| Compound | Space group | System | Functional | Result |
|---|---|---|---|---|
| SnTe2 | #141 | neutral Sn vacancy (V(Sn)), 24-atom simulation cell, Sn-rich chemical potentials | PBEsol | formation enthalpy 1.02 eV |
| YSc2InN4 | #12 | (0 1 0) surface, t_film = 4.9 Å | PBEsol | E_surf 2.56 J m⁻² |